First-principles data

According to PBEsol ΔSCF on r2SCAN+rVV10 geometries, an N atom (bonded to 2 C, and to Al and Ru of the surface) of intact adsorbed pyridine on bare RuAl(110) (coverage 1.00 per nm²) (remark: not checked against measurements) has a core-level N 1s binding-energy shift (relative to N bonded to 2 C in gaseous pyridine, after adding the adsorbate-free surface's work function) of -1.31 eV.